formula & system & functional & remark & shortest cell edge in the pseudocubic setting [Å] & middle pseudocubic lattice parameter [Å] & longest pseudocubic lattice constant [Å] \\
\hline
Mn-doped orthorhombic Pbcn Hf$_{0.5}$Zr$_{0.5}$O$_2$ with 3.12% of cation sites doped and charge-compensating O vacancies on 1.56% of O sites & no applied stress, one SQS realization with cell contents Zr$_{16}$Hf$_{15}$MnO$_{63}$ & DFT-r2SCAN & not checked against measurements & 4.952 & 5.231 & 5.718 \\
tetragonal (P42/nmc) ZrO2 with Ga on 3.12% of the cation sites and F on 1.56% of the anion sites & stress-free, one quasi-random Zr31GaO63F cell & DFT (LDA) & not checked against measurements & 5.030 & 5.030 & 5.112 \\
ZrO$_2$ in the antipolar Pbca structure with a cation-site Ti doping level of 6.25% & epitaxially strained to the (001) plane of the polar phase at +3% biaxial strain, in its own lowest-energy orientation, single Zr$_{30}$Ti$_2$O$_{64}$ SQS & r2SCAN+rVV10 & not checked against measurements & 4.886 & 5.192 & 5.422 \\
tetragonal (P42/nmc) ZrO2 & clamped to the polar phase's (011) plane at +2% biaxial strain, in its own lowest orientation & r2SCAN+rVV10 & not checked against measurements & 5.083 & 5.084 & 5.376 \\
monoclinic (P21/c) Hf0.5Zr0.5O2 with Mg on 6.25% of the cation sites and compensating vacancies on 3.12% of the O sites & clamped to the polar phase's (111) plane at +2% biaxial strain, in its own lowest orientation, one quasi-random Hf15Zr15Mg2O62 cell & DFT-PBEsol & not checked against measurements & 4.956 & 5.123 & 5.289 \\
HfO$_2$ in the antipolar Pbca structure with a cation-site Ge doping level of 25% & no applied stress, one SQS realization with cell contents Hf$_{24}$Ge$_8$O$_{64}$ & DFT (LDA) & not checked against measurements & 4.947 & 4.986 & 5.062 \\
P42/nmc-phase ZrO$_2$ whose cation sites are 12.5% Ga and whose O sites are 3.12% vacant, the vacancies compensating the dopant & epitaxially strained to the (001) plane of the polar phase at -2% biaxial strain, in its own lowest-energy orientation, single Zr$_{28}$Ga$_4$O$_{62}$ SQS & r2SCAN+rVV10 & not checked against measurements; the tetragonal cell is distorted, and is tetragonal only on average & 4.942 & 5.157 & 5.171 \\
tetragonal P42/nmc Hf$_{0.5}$Zr$_{0.5}$O$_2$ with Gd and Ta substituting 3.12% and 3.12% of the cations, respectively & no applied stress, one SQS realization with cell contents Hf$_{15}$Zr$_{15}$GdTaO$_{64}$ & DFT-r2SCAN & not checked against measurements & 5.083 & 5.086 & 5.231 \\
monoclinic (P21/c) Hf0.5Zr0.5O2 with Sn on 6.25% of the cation sites & clamped to the polar phase's (001) plane at +2% biaxial strain, in its own lowest orientation, one quasi-random Hf15Zr15Sn2O64 cell & r2SCAN+rVV10 & not checked against measurements & 5.130 & 5.137 & 5.360 \\
O-deficient, Sb-doped monoclinic Hf$_{0.5}$Zr$_{0.5}$O$_2$ (P21/c), 6.25% of cation sites holding Sb and 1.56% of O sites empty for charge neutrality & no applied stress, one SQS realization with cell contents Hf$_{15}$Zr$_{15}$Sb$_2$O$_{63}$ & DFT-r2SCAN & not checked against measurements & 5.144 & 5.230 & 5.323 \\
O-deficient, Mn-doped monoclinic HfO$_2$ (P21/c), 9.38% of cation sites holding Mn and 4.69% of O sites empty for charge neutrality & no applied stress, one SQS realization with cell contents Hf$_{29}$Mn$_3$O$_{61}$ & DFT (LDA) & not checked against measurements & 5.069 & 5.093 & 5.233 \\
P42/nmc-phase HfO$_2$ whose cation sites are 12.5% Sc and whose O sites are 3.12% vacant, the vacancies compensating the dopant & epitaxially strained to the (001) plane of the polar phase at -2% biaxial strain, in its own lowest-energy orientation, single Hf$_{28}$Sc$_4$O$_{62}$ SQS & r2SCAN+rVV10 & not checked against measurements; the tetragonal cell is distorted, and is tetragonal only on average & 4.929 & 5.100 & 5.153 \\
antipolar Pbca phase of Hf$_{0.5}$Zr$_{0.5}$O$_2$ with Mg substituted on 3.12% of the cation sites and 1.56% of the O sites vacant for charge compensation & epitaxially strained to the (001) plane of the polar phase at +2% biaxial strain, in its own lowest-energy orientation, single Zr$_{16}$Hf$_{15}$MgO$_{63}$ SQS & r2SCAN+rVV10 & not checked against measurements & 4.940 & 5.139 & 5.346 \\
lanthanum- and fluorine-doped tetragonal ZrO$_2$ (space group P42/nmc) with La on 3.12% of the cation sites and F on 1.56% of the anion sites & no applied stress, one SQS realization with cell contents Zr$_{31}$LaO$_{63}$F & r2SCAN+rVV10 & not checked against measurements & 5.103 & 5.105 & 5.222 \\
tetragonal (P42/nmc) HfO$_2$ co-doped with Gd on 6.25% and Ti on 3.12% of the cation sites, with compensating vacancies on 1.56% of the O sites & no applied stress, one SQS realization with cell contents Hf$_{29}$Gd$_2$TiO$_{63}$ & DFT-PBEsol & not checked against measurements & 5.076 & 5.077 & 5.140 \\
P42/nmc-phase ZrO$_2$ whose cation sites are 3.12% Pb and whose O sites are 1.56% vacant, the vacancies compensating the dopant & no applied stress, one SQS realization with cell contents Zr$_{31}$PbO$_{63}$ & DFT-r2SCAN & not checked against measurements & 5.105 & 5.106 & 5.241 \\